With HSE06, we obtain for an O vacancy near the interface of amorphous ZrO2 on amorphous Al2O3 (4.1 Å into the amorphous ZrO2 from interface 2, at a site bonded to 3 Zr) (remark: one site in one model; this method missed its lab check) a 91Zr isotropic hyperfine interaction at the main spin-bearing atom, charge state +1 of 23.6 MHz.

With RPBE//rev-vdW-DF2, we obtain for Ti(NH)I2* + H* → Ti(NH)I* + HI* on TiN(100) (N/Ti termination) (remark: only an estimate, as no saddle converged) an activation energy relative to the separately adsorbed reactants of 2.02 eV.

With r2SCAN+rVV10//rev-vdW-DF2, we obtain for scission of surface-bound CH2OH into surface-bound CH2 and OH on the Al/Ni termination of NiAl(110) (remark: not checked against measurements) a reaction energy E_rxn, non-interacting separate adsorbates of -0.64 eV.

With HSE06-D3(BJ)//r2SCAN+rVV10 with a CCSD(T) cluster correction, we obtain for the reaction C2H2(g) → C2H2* (addition to dangling bonds; one C atom bonds to the bare site) at a bare C atom on otherwise H-saturated 4H-SiC(000-1) (H on an adjacent C, 0.98 nm² surface cell) (remark: r2SCAN+rVV10 missed its lab check on barriers) a surface reaction barrier from the adsorbed reactant, E_act of 0.28 eV, an apparent barrier referenced to separated reactants of 0.03 eV and a reverse reaction barrier of 1.26 eV.

With r2SCAN-D4//ωB97X-D3(BJ), we obtain for the gas-phase insertion pathway from TiCl4 + SiCl2 to Ti(SiCl3)Cl3 (remark: the same calculation in ωB97M-V missed its lab check on activation energies; a lower saddle may exist) a ΔH‡(298 K) relative to separated reactants on the singlet surface of -8.8 kJ/mol.

Calculations on gaseous Sc(SH) (name: (sulfanyl)scandium) with B2GP-PLYP-D3(BJ)//ωB97X-D3(BJ) (remark: not checked against measurements) yield an anion VDE of 1.14 eV.

Calculations on gaseous AlH3(PMe3) (name: trihydrido(trimethylphosphine)aluminium) with r2SCAN-D4//ωB97X-D3(BJ) (remark: not checked against measurements; the ion is at best metastable; a dipole-bound anion wouldn't show in this basis) yield an EA_ad (anion is a loosely bound fragment complex) of -0.41 eV.

With r2SCAN, we obtain for the (41-51) twin interface in Ru (hcp) a radius of the largest empty sphere, measured to the nearest atom center of 2.21 Å.

With r2SCAN with HSE06 band edges, we obtain for the Al_Ga defect in IGZO (#160) (remark: a further charge may be stable) an only stable charge state of 0.00 e.

With RPBE ΔSCF on r2SCAN+rVV10 geometries, we obtain for a C atom (bonded to 2 H and 2 C) of intact adsorbed EtCOOH on Mo(110) (clean surface) (areal coverage of 0.89 per square nanometer) (remark: its lab check passed, but had no case like this) a C 1s BE (vs. EF, one-point calibration to experiment) of 285.27 eV.

Calculations on the Si_i defect in rutile (titania) with r2SCAN with HSE06 band edges (remark: a lower state may be missing; a further charge may be stable) yield a q_max (stable charge states) of 4 e and a lower limit of the stable charge states of 2 e.

With ωB97M-V//ωB97X-D3(BJ), we obtain for the gas-phase dissociation GeMe3(NHMe)⁺ → GeMe3 + NHMe⁺ (rearranged) (remark: not checked against measurements) a 0 K dissociation energy of 1.74 eV.

With B2GP-PLYP-D3(BJ)//ωB97X-D3(BJ), we obtain for the gas-phase dissociation W(NH2)3 → W(NH2)2 + NH2 (remark: not checked against measurements; a ground state's spin is unsure) a bond strength (BDE, 0 K) of 4.20 eV.

With rev-vdW-DF2 on r2SCAN+rVV10 geometries, we obtain for the reaction Hf-O + HCl → Hf-Cl + H-O of one molecule with one Hf-O bond in amorphous-phase HfSiO4 (at one 2 Å bond in a linkage with Hf–O–Si angle 164°, chosen for a low saddle-point energy, nearest neighbours 6 O for the attacked Hf and 1 Si plus 1 Hf for the leaving O) (remark: the same calculation in r2SCAN+rVV10 missed its lab check on reaction energies; a learned potential made the glass; other bonds change too; the search is unsure in glasses with a metal; the molecule falls apart with no barrier; the attacked bond doesn't fully break) a reaction energy relative to the gas-phase molecule and the pristine glass (negative = exothermic) of -0.71 eV.

Calculations on Al(N(CH3)2)(EtCp) adsorbed on Al/Co-terminated CoAl(110) with rev-vdW-DF2 yield an Al–N bond length in the adsorbate of 1.81 Å and a C–N bond length in the adsorbate of 1.45 Å.

Calculations on Al_Co in CoSi2(110) (Co/Si-terminated, site depth 3.8 Å) with r2SCAN+rVV10 on rescaled rev-vdW-DF2 geometries (remark: the same calculation in rev-vdW-DF2 missed its lab check on pure metals) yield a ΔE for host + Al(s) → host with Al replacing one Co + Co(s, ferromagnetic) of 2.34 eV.

Calculations on the reaction Si-N + H2 → Si-H + H-N of one molecule with one Si-N bond in Si40O40N18C10H14 model of amorphous SiOCN with 11 at.% hydrogen (one representative bond, r = 1.77 Å, attacked atom Si (neighbors O ×1, N ×2, C ×1), leaving atom N (neighbors Si ×3, angles to the bond 107°/122°)) with r2SCAN on r2SCAN+rVV10 geometries (remark: not checked against measurements; the glass is a bond-switching model) yield a relative energy ΔE of the reactant complex (free gas + empty glass = 0) of 1.45 eV.

With r2SCAN, we obtain for an In atom (bonded to 6 O at 2.13 to 2.22 Å) in amorphous indium gallium zinc oxide with an atomic ratio of In:Ga:Zn = 4:1:1 (quenched, defect-free, sample ID 2) (remark: such values missed their lab check, which had only other elements; a learned potential made the glass) a C_Q (e²qQ/h) of ¹¹⁵In of 118 MHz and an asymmetry parameter of the nuclear quadrupole interaction of 0.37.

Calculations on AlN (wurtzite), Zn content 6.25% and W content 2.08% of cation sites (stress-free, Al44Zn3WN48 SQS supercell, one configuration) with r2SCAN+rVV10 (remark: not checked against measurements) yield an a-axis lattice parameter of 3.122 Å and a lattice parameter c of 4.993 Å.

With PBEsol + Boltzmann transport with a constant mean free path, we obtain for InLa2Si2 (#55) (geometry optimized at the r²SCAN level, axis convention c < a < b) (remark: not checked against measurements) an orbital MR (B ⊥ I, Bλ = 100 T nm, three-axis average) of 2.8 %, an orbital MR (B ⊥ I, Bλ = 1000 T nm, three-axis average) of 50 %, a relative resistivity change from orbital motion in a longitudinal magnetic field, averaged over three axes at Bℓ = 100 T nm of 1.2 % and a relative resistivity change from orbital motion in a longitudinal magnetic field, averaged over three axes at Bℓ = 1000 T nm of 20 %.

With ωB97M-V//ωB97X-D3(BJ), we obtain for gas-phase fragmentation of the GeH2FCl⁻ anion to H⁻ and neutral GeHFCl (remark: not checked against measurements) a 0 K dissociation energy of 3.31 eV.

Calculations on the gas-phase ion-pair formation e⁻ + ZnMe(Me-amd) → ZnMe⁺ + Me-amd⁻ + e⁻ (Me-amd: N,N'-dimethylacetamidinato) with ωB97M-V//ωB97X-D3(BJ) (remark: not checked against measurements) yield a thermochemical threshold at 0 K of 9.23 eV.

With r2SCAN-D4/SMD//B3LYP-D4, we obtain for Si–O bond cleavage in SiH(OH)2–OSiH3 (hydrogen silsesquioxane cluster model) by HF with H3O⁺ in aqueous solution (associative mechanism, 3 additional explicit waters, preformed etchant complex at 1 mol/L) (remark: this method missed its lab check) a Gibbs free energy of the reactant complex relative to the separated reactants at 25 °C of 24.7 kJ/mol, a Gibbs free energy difference ΔG at 25 °C of transition state 1 (Si-F formation accompanied by H transfer) with respect to the sum of the isolated reactants of 56.3 kJ/mol, a free energy of intermediate 1 (adduct) at 25 °C with respect to the separated reactants of 38.1 kJ/mol, a Gibbs free energy of the second transition state (H transfer) relative to the separated reactants at 25 °C of 39.8 kJ/mol, a ΔG of the second intermediate vs. separated reactants (adduct, 25 °C) of 39.0 kJ/mol and a product-complex free energy at 25 °C, referenced to the free reactants of 11.4 kJ/mol.

Calculations on dissociative electron attachment to gas-phase CoH2F yielding CoHF⁻ + H with r2SCAN-D4//ωB97X-D3(BJ) (remark: not checked against measurements; a ground state's spin is unsure; a species has a lower, rearranged form) yield a thermochemical threshold at 0 K of -0.74 eV.

With r2SCAN molecular dynamics, we obtain for one impact of a neutral 50 eV Ar atom on surface-fluorinated monoclinic HfO2(-111) (F areal density 18.3 nm⁻²) (incident along the normal, aimed at a point 0.1 Å from the middle of the widest gap between the top atoms, on a line that passes 1.73 Å from F 1.0 Å above the top and 1.85 Å from F 0.3 Å above the top, slab at 0 K) (remark: one trajectory, not a mean) a kinetic energy of all atoms neither sputtered nor reflected at the end of the run (178 fs) of 13.53 eV, a ΔPE at the last time step (178 fs) of 17.70 eV and a cumulative energy removed by heat-bath damping at the end of the run (t = 178 fs) of 4.97 eV.

With r2SCAN+rVV10, we obtain for the ligand transfer F* + Si(CH3)4 → CH3* + SiF(CH3)3, which hands CH3 to a top Al atom (originally bonded to 5 F) on amorphous AlF3 model (cell area 1.39 nm²) (remark: one site of one small amorphous model) a q_Bader(Al, reacting atom) at the TS of 2.62 e, a q_Bader(F, reacting atom) at the TS of -0.91 e, a q_Bader(Si, reacting atom) at the TS of 2.91 e and a q_Bader(C, reacting atom) at the TS of -0.77 e.

Calculations on an O dangling bond (backed by one Al) near the interface of amorphous Al2O3 on monolayer WSe2 (1.2 Å into the amorphous Al2O3 from interface 2, Fermi level at the VBM of monolayer WSe2, against H2 molecules) with r2SCAN+rVV10 (remark: one site in one model; not converged with the cell's size; not checked against measurements) yield a formation energy in charge state +1, referenced to the H-passivated site of 4.01 eV.

With HSE06 ΔSCF on r2SCAN+rVV10 geometries, we obtain for an N atom (bonded to 2 N, and to Al of the surface) of intact adsorbed benzotriazole on clean (0001) face of Al2O3 in the alpha phase (areal coverage of 0.73 per square nanometer) (remark: not checked against measurements) a core-level N 1s binding-energy shift (relative to N bonded to 2 N in gaseous benzotriazole) of 0.13 eV.

With HSE06 on r2SCAN geometries, we obtain for an In atom (bonded to 6 O at 2.12 to 2.37 Å) in non-crystalline In-Zn oxide of metal composition In:Zn = 2:1 (quenched, defect-free, sample ID 2) (remark: such values missed their lab check, which had only other elements; a learned potential made the glass) a C_Q (e²qQ/h) of ¹¹⁵In of 256 MHz.

Calculations on the reaction Mo(NH)Cl* → Mo(NH)* + Cl* on Mo/N-terminated β-Mo2N(001) with harmonic transition-state theory on rev-vdW-DF2 (remark: this method missed its lab check on barriers) yield a log10 of the forward rate constant in s⁻¹ at 200 °C of 2.1, a log10 of the forward rate constant in s⁻¹ at 300 °C of 3.9 and a log10 of the forward rate constant in s⁻¹ at 400 °C of 5.2.

Calculations on gaseous VS2⁺ (rearranged, cation of: vanadium disulfide) with ωB97M-V//ωB97X-D3(BJ) (remark: spin-contaminated) yield a ground-state multiplicity of 3.

Calculations on a Zn atom (bonded to 4 O; 3.77 Å from the defect) at interstitial H (charge -1; as H on metal; nearest metals Zn at 1.7 Å, In at 1.8 Å, In at 2.4 Å, In at 3.1 Å and Zn at 3.6 Å) in amorphous indium gallium zinc oxide with an atomic ratio of In:Ga:Zn = 2:1:2 with r2SCAN (remark: not checked against measurements; a learned potential made the glass; usually not the lowest form at this charge; without the cell's charged background, about 0.2 eV higher per unit of positive charge; with the core hole its sign may differ) yield an initial-state contribution to the Zn 1s binding energy shift from the average over Zn atoms in the defect-free film of 0.08 eV and an initial-state Zn 1s core-level shift (CLS) from the same atom's binding energy in the pristine structure of -0.18 eV.